Simulation summary

1. cubic PTO (space group Pm-3m, No. 221), started as Pmmm: PBEsol E − E(I4/m) 3.00 meV atom⁻¹